Simulation summary

Task: estimate the r²SCAN+rVV10 result for amorphous titanium zirconium oxide (Zr/(Ti+Zr) = 0.44) (remark: a learned potential made the glass).
Answer: mass per unit volume 4.77 g/cm^3

Q: What does HSE06 hybrid DFT give for the H interstitial (H_i) in amorphous AlNO (atomic ratio Al:N:O = 42.9:14.3:42.9) (avg. over sites) (remark: this method failed its lab check in oxides; a learned potential made the glass; the carrier often lies away from the defect)?
A: The acceptor level (0/1−) above Ev is 1.94 eV and the acceptor level (0/1−) below Ec is 2.63 eV.

Task: estimate the r²SCAN+rVV10 result for amorphous B69C31 at 2.101 g/cm³ (remark: a learned potential made the glass; this method failed its lab check; its conductivities tend to be low).
Answer: Allen-Feldman thermal conductivity at 100 K 0.426 W/m-K, Allen-Feldman thermal conductivity at 150 K 0.754 W/m-K, Allen-Feldman thermal conductivity at 200 K 1.05 W/m-K, Allen-Feldman thermal conductivity at 250 K 1.29 W/m-K, Allen-Feldman thermal conductivity at 400 K 1.74 W/m-K and Allen-Feldman thermal conductivity at 500 K 1.90 W/m-K

Q: What does HSE06 hybrid DFT give for interstitial C in amorphous La2Si2O7 (mean over sites) (remark: this method missed its lab check; a learned potential made the glass)?
A: The vertical trap level above the valence band edge for q = -2 → -1 is 2.45 eV, the vertical (Franck–Condon) -2 → -1 transition level below the CBM is 3.38 eV, the vertical trap level above the valence band edge for q = -3 → -2 is 2.07 eV, the vertical (Franck–Condon) -3 → -2 transition level below the CBM is 3.83 eV, the vertical trap level above the valence band edge for q = -3 → -4 is 5.36 eV and the vertical (Franck–Condon) -3 → -4 transition level below the CBM is 0.54 eV.